Zr6In2H [Fm-3m]
functional: r2SCAN
V/N: 20.0 A^3/atom

Ba2ScPd3Sb4 [P-4m2, tetragonal]
functional: r2SCAN+rVV10
average interband dielectric loss factor ε″ over the 800–2500 nm band: 16

Zr2MoB2 [P4/mbm, tetragonal]
functional: r2SCAN
11 component of the elastic stiffness tensor in Voigt notation: 344 GPa
12 component of the elastic stiffness tensor in Voigt notation: 133 GPa
13 component of the elastic stiffness tensor in Voigt notation: 121 GPa
33 component of the elastic stiffness tensor in Voigt notation: 352 GPa
44 component of the elastic stiffness tensor in Voigt notation: 151 GPa
66 component of the elastic stiffness tensor in Voigt notation: 129 GPa

AgInSe2 [Pna21]
functional: r2SCAN+rVV10
a-axis hole mass mh,a: 0.39 m₀
b-axis hole effective mass: 1.4 m₀
c-axis hole mass mh,c: 1.6 m₀